Calculated properties

formula & space group & functional & result \\
\hline
Ga3La2Pd5 & Ibam & r²SCAN & magnetic moment 0.0 μB/atom \\
Hg4SeS3 & P3221 & r2SCAN+rVV10 & E_form -0.2 eV atom⁻¹ \\
Ag2Pd6S & Fm-3m & isotropic Eliashberg theory in r2SCAN & isotropic Migdal–Eliashberg critical temperature 0.0 K \\
Li2MgGeS4 & I-4 & r²SCAN & bulk modulus 42 GPa \\
Be5Se2Te3 & I-4m2 & DD-r2SCANH with spin-orbit coupling & DD-r2SCANH minimum direct gap minus fundamental gap 0.05 eV \\
CdZn3Se4 & P-43m & r2SCAN+rVV10 & volume 24 A^3/atom \\
manganese(II,III) oxide (Mn3O4) & I41/amd & r2SCAN+U & ΔE = E(FM) − E(lowest order, noncollinear included) 44 meV per magnetic atom \\
SSeZn2 & P-4m2 & HSE06 & magnetic moment 0.0 μB/atom \\
Cd2P3SbSn2 & C2 & r2SCAN+rVV10 & modulus of rigidity 27 GPa; E-modulus 72 GPa \\
B2CS & I-42d & perturbation theory (r2SCAN) & optical dielectric constant (AMSET input) 7.4 \\
Rb4Te4Zr & P42/nmc & HSE06 & computed Eg 3.0 eV \\
Hg2Zn2Te3Se & C2 & HSE06 & computed Eg^dir 0.94 eV \\
Cs2SSe2Si & C2/m & HSE06 & computed Eg 3.6 eV \\
Hf2Pd & I4/mmm & r2SCAN+rVV10, from the Fermi surface & mean intraband plasma frequency 4.82 eV \\
Hf3ZrO & P-1 & r²SCAN & computed Eg 0.0 eV \\
InGeTe & R-3m & PBEsol & computed Eg 0.0 eV \\
Cs2O12W3Zr & C2 & r2SCAN+rVV10 & E_form -2.7 eV atom⁻¹ \\
B6MnO18ScSr6 & P-1 & r2SCAN+U & E_form -3.1 eV atom⁻¹ \\
AgAlCd2Te4 & I-42m & a model fitted to full electron-phonon transport (PBEsol, on bands fitted to HSE06's) & peak directionally averaged thermoelectric power factor for electrons, predicted by a model fit to full matrix elements 8.7 μW/(cm K²) \\
FeAl3Si2 & Pbcn & r²SCAN & volume 14 A^3/atom \\
Cd3HgS4 & Pmn21 & r2SCAN's bands fitted to HSE06's (with spin-orbit coupling) & band gap used in the calculation (HSE06 with spin-orbit coupling) 1.72 eV \\
CoGeSi & F-43m & r²SCAN & volume 13 A^3/atom \\
GaGe3HfSc & Amm2 & r²SCAN & bulk modulus 101 GPa \\
NbSi3Th (10-13) & P63/mmc & r²SCAN & surface energy per unit area 1.6 J/m² \\